Simulation summary

isolated slab with 8 metal-atom layers built from bulk P42/nmc HfO2 in the (100) orientation, reference cell for hkl: 3.6 × 3.6 × 5.2 Å, adsorbate loading per face: 2 H2O per 37 Å² by one-shot HSE06 on r²SCAN+rVV10 orbitals and geometries (remark: the same calculation in r2SCAN+rVV10 missed its lab check; rough, as the bare film leaves this phase) → [E(slab + n H2O) − E(bare slab) − n E(H2O)]/n -1.196 eV